First-principles data

Calculations on the manganese tin sulfide MnSnS2 (C2/m) with GGA-PBE yield a cell volume per atom of 20.9 Å^3/atom.
With GGA-PBEsol, we obtain for a two-dimensional crystal of Ga3Sb2N (remark: doubtful) an electron work function of 4.54 eV.
Calculations on Ge5SiN8 (R-3m) (+1.5% biaxial strain in the (11-20) plane) with GGA-PBE yield a cell volume per atom of 10.2 Å^3/atom.
Calculations on Ag2La2Si3O10 (I4/mmm) (on the lattice of Na2La2Si3O10) with PBE0 yield a calculated lowest direct band-gap energy E_dir of 4.305 eV.
With DFT-LDA, we obtain for a sheet of GeSb2Se2Te2 (+2% uniaxial strain in its plane, at right angles to a shortest lattice vector) (remark: doubtful) a valence band maximum below the vacuum level of 4.71 eV.
With r²SCAN, we obtain for NiY2O4 (I4/mmm) a calculated bandgap of 0.00 eV.
Calculations on Ag2NaBr2I (P3m1) (+2% biaxial strain parallel to (11-20)) with GGA-PBEsol yield a calculated lowest direct band-gap energy E_dir of 1.141 eV.
Calculations on the niobium vanadium oxide NbVO5 (Cm) (+3% biaxial strain parallel to (001)) with GGA-PBEsol yield an a-axis lattice constant of 12.65 Å, a unit cell dimension b of 3.810 Å, a cell parameter along the c axis of 3.871 Å, a density ρ of 3.986 g/cm3, a mean distance to the closest neighbouring atom of 1.787 Å and a strain perpendicular to the (001) plane of -3.225 %.